Simulation summary

With ωB97M-V/SMD//B3LYP-D4 with no outer waters, we obtain for the aqueous equilibrium [VO(H2O)5]²⁺ + NH3 ⇌ [VO(NH3)(H2O)4]²⁺ + H2O (remark: this method missed its lab check; the method's mean absolute error on like measurements is 8.1 log units) a common logarithm of the equilibrium binding constant at 25 °C of 6.5 and a standard Gibbs free energy of reaction at 25 °C of -37.0 kJ mol⁻¹. Calculations on the reaction MoO2(acac)2 → MoO2(acac)* + acac* (MoO2(acac)2 = bis(acetylacetonato)dioxomolybdenum) on amorphous WO$_3$ with 4.1 × 10¹⁴ OH/cm² (model of W native oxide) (1.46 nm² cell) with rev-vdW-DF2//r²SCAN+rVV10 (remark: r2SCAN+rVV10 missed its lab check on barriers; from a constrained structure, not a true saddle; one patch of a glass that a learned potential made) yield a barrier height measured from the adsorbed state of 1.69 eV and a ΔE‡ relative to the separated reactants of 0.38 eV. Calculations on tricarbonyl(1,3-cyclohexadiene)ruthenium adsorbed on amorphous Si3N4 with 4.3 NH2 and 4.3 NH per nm² (1.16 nm² cell) with ωB97M-V//r²SCAN+rVV10 (remark: not checked against measurements; one patch of a glass that a learned potential made; the slab has a lower form) yield a molecular ΔE$_{ads}$ (negative for binding) of -0.86 eV. Calculations on an isolated pair of neutral Na and Y atoms (lowest electronic state found, relative to the separate atoms) with scalar-relativistic LDA (remark: not checked against measurements) yield a V(r = 0.5 Å) of 889.8 eV, a V(r = 0.6 Å) of 508.0 eV, a V(r = 0.7 Å) of 295.9 eV, a V(r = 0.8 Å) of 182.0 eV, a V(r = 0.9 Å) of 118.5 eV and a V(r = 1 Å) of 80.54 eV. Calculations on the reaction Si2H6* → 2 SiH3* on Si-terminated C54-TiSi2(111) precovered with 3.7 N(CH3)2 per nm² (1.36 nm² cell) with rev-vdW-DF2 (remark: not checked against measurements; an adsorbed state may be short-lived; it may split as it lands) yield an energy change of the surface reaction, each species adsorbed on its own of -0.08 eV. With ωB97M-V/SMD//B3LYP-D4, we obtain for the fifth transition state in the aqueous cleavage of the Si-N bond of Si(NH2)3-NHSiH3 (a cluster model of silicon nitride) by water (helped by H3PO4) (3 further explicit waters, etchant at 1 mol/L, associative path; at this point: H transfer) a Wiberg bond index of the Si–N bond to the leaving group of 0.45, an IAO charge on the central Si atom of 1.74 e and an IAO charge on the leaving N of -0.93 e. With PBEsol on rescaled r²SCAN geometries, we obtain for a freestanding 1.55 nm thick membrane with (111) surface orientation, made of Ni1 Si2 in Fm$\bar{3}$m (15 atomic layers, both faces Si-terminated and cut 0.78 Å above the next Ni layer, 300 K, current along [1-21]) (remark: not checked against measurements) a G$_{ball}$/W (ΔE$_F$ = -0.2 eV) of 8.24 G₀/nm, a G$_{ball}$/W (ΔE$_F$ = -0.1 eV) of 8.98 G₀/nm, a G$_{ball}$/W (ΔE$_F$ = +0.1 eV) of 10.7 G₀/nm and a G$_{ball}$/W (ΔE$_F$ = +0.2 eV) of 10.7 G₀/nm. Calculations on (V, N) co-doped rutile TiO$_2$ with 1 V replacing Ti and 1 N replacing O in 8 formula units (lowest arrangement found, stress-free, space group Cm, the ideal rutile cell's axes a ≤ b, single domain at 0 K and fixed strain) with r²SCAN+rVV10 with PBEsol's Born charges and ε∞ (remark: this method missed its lab check; the cell is polar, so this may be a frozen ferroelectric's response; undoped rutile TiO2 comes out much too soft) yield an effective dielectric constant along the c axis over a ±1 MV/cm field range of 182, an induced dipole moment per unit volume at 1 MV/cm along +c or −c, whichever is dielectrically stiffer of 15.27 μC cm⁻², a stored energy density at 1 MV/cm along c (stiffer field polarity) of 7.24 J/cm³, a field-induced polarization at 1 MV/cm along c (softer field polarity) of 16.85 μC cm⁻² and an energy storage density at 1 MV/cm in the softer direction along the c axis of 8.19 J/cm³. Calculations on the reaction H2 → H* + H* on TiN(111), with a full layer of O in the places of the next N, and H on one O in three (0.93 nm² cell) with r²SCAN+rVV10 yield a length of the new H-O bond in the product (shorter of two) of 0.96 Å and a length of the new H-O bond in the product (longer of two) of 0.96 Å. With harmonic transition-state theory on r²SCAN+rVV10//rev-vdW-DF2, we obtain for the reaction H2O* + O* → 2 OH* on Mo/N-terminated β-Mo2N(001) (remark: the same calculation in rev-vdW-DF2 missed its lab check on barriers; a lower minimum than the products' lies just after the saddle; no saddle, as the path falls straight to the products) a 300 °C reverse rate constant per site at unit coverages, log10(k/s⁻¹) of 10.8. With rev-vdW-DF2//r²SCAN+rVV10, we obtain for an inhibitor layer of acetone (bound by acetone → C3H5O* + ½ H2) on bare Cu(111) (1.48 nm² cell) (remark: r2SCAN+rVV10 missed its lab check on layers' densities and losses; the full layer is unfavourable at 200 °C and 100 Pa) a coverage at saturation, defined by site exhaustion or by further molecules gaining over 0.5 eV less than the first of 4.7 molecules per nm². With a collision-limit estimate on CCSD(T)//PBE0-D3(BJ), we obtain for the gas-phase reaction Be(NEt2)2 → Be(NEt2) + NEt2 (remark: not checked against measurements) a log10 of the upper-bound first-order rate constant (s⁻¹) in the high-pressure limit at 200 °C of -28.6, a log10 of the upper-bound first-order rate constant (s⁻¹) in the high-pressure limit at 300 °C of -20.2 and a log10 of the upper-bound first-order rate constant (s⁻¹) in the high-pressure limit at 400 °C of -14.3.